Simulation summary

Ca₄Mg₂Pd₅AuAs₈ [P4̄2m, #111] (far configuration) was studied in TM, where its density of states within about 0.4 eV of the Fermi energy equals 0.351 states/eV per atom. the (100) CaTi₂WO₈ surface [C2/m, #12] (thickness t = 10.5 Å) was studied in HISS, where its CBM depth below vacuum equals 4.58 eV. The (100) surface of CoPt3Ni2 [C2/m] (19.4 Å film) was studied in DFT-r2SCAN, where its E_surf equals 1.67 J/m². the (112̄0) NiAs-type NbS surface (thickness t = 8.1 Å) was studied in DFT-HSE06, where its workfunction equals 3.89 eV.